compound & case & theory & remark & result \\
\hline
bare bixbyite In2O3(111) & C atom (bonded to H and 2 O, and to O of the surface) of intact adsorbed HCOOH, coverage 0.56 per nm² & r2SCAN ΔSCF on r2SCAN+rVV10 geometries & at best metastable, as a reacted form is lower; a bond of the surface opens & C 1s BE (vs. E$_{vac}$ of the adsorbate-free surface, one-point calibration to experiment) 293.29 eV \\
adsorbate-free Mo(110) & C atom (bonded to H and 2 C, and to Mo of the surface) of intact adsorbed HfCp(NMe2)3, coverage 0.89 per nm² & RPBE ΔSCF on r2SCAN+rVV10 geometries & its lab check passed, but had no case like this; partly dissociated, with a bond stretched by over 18% & BE(C 1s) relative to the Fermi edge with single-line experimental calibration 284.17 eV \\
adsorbate-free Pd(111) & C atom (in C5MoO5; bonded to O and Mo) of reacted Mo(CO)6 (split into C5MoO5 (on Pd) and CO (on Pd)), coverage 0.95 per nm² & PBEsol ΔSCF on r2SCAN+rVV10 geometries & its lab check passed, but had no case like this; other products may be lower; a charge-transfer final state, so the main line may lie higher & BE(C 1s) relative to the Fermi edge with single-line experimental calibration 285.60 eV \\
F/AlN(0001) at θ = 0.75 F per surface Al & C atom (bonded to H and 2 C) of intact adsorbed acetylacetone (enol), coverage 1.00 per nm² & HSE06 ΔSCF on r2SCAN+rVV10 geometries & its lab check passed, but had no case like this; the slab has an unscreened polarization field; the slab's own field lowers the top's lines by roughly 0.55 eV against the substrate's; a bond of the surface opens & C 1s BE (vs. E$_{vac}$ of the adsorbate-free surface, one-point calibration to experiment) 290.93 eV \\
hydroxylated hexagonal La$_{2}$O$_{3}$(0001) surface at a coverage of 10.0 OH nm⁻² & C atom (in C2H5Zn; bonded to 2 H, C and Zn) of the adsorbed product of the step O-H* + ZnEt2 → O-ZnEt* + C2H6, coverage 0.83 per nm² & r2SCAN ΔSCF on r2SCAN+rVV10 geometries & its lab check passed, but had no case like this; one of several forms of this termination; the surface is metastable, as it has a lower form; the product may have lower forms; a little less sure, as it converged slowly & C 1s BE (vs. E$_{vac}$ of the adsorbate-free surface, one-point calibration to experiment) 287.45 eV \\
α-cristobalite SiO2(101) with 4.9 single silanols per nm² & C atom (in a molecule with no bond to the surface; bonded to 3 H and C) of intact adsorbed HNEtMe, coverage 0.61 per nm² & r2SCAN ΔSCF on r2SCAN+rVV10 geometries & its lab check passed, but had no case like this; at best metastable, as a reacted form is lower & C 1s BE (vs. E$_{vac}$ of the adsorbate-free surface, one-point calibration to experiment) 290.35 eV \\
adsorbate-free Ta(110) & C atom (bonded to O and 2 C, and to Ta of the surface) of intact adsorbed acetylacetone (enol), coverage 0.81 per nm² & PBEsol ΔSCF on r2SCAN+rVV10 geometries & its lab check passed, but had no case like this & BE(C 1s) relative to the Fermi edge with single-line experimental calibration 285.70 eV \\
bare (100) face of TiN & C atom (in C4H10Ga; bonded to 3 H and C; one of 2 alike) of the adsorbed product of the step GaEt3 → GaEt2* + Et*, coverage 0.86 per nm² & RPBE ΔSCF on r2SCAN+rVV10 geometries & its lab check passed, but had no case like this; the product may have lower forms; the hole is probably overscreened in this small cell; a charge-transfer final state, so the main line may lie higher & BE(C 1s) relative to the Fermi edge with single-line experimental calibration 285.55 eV \\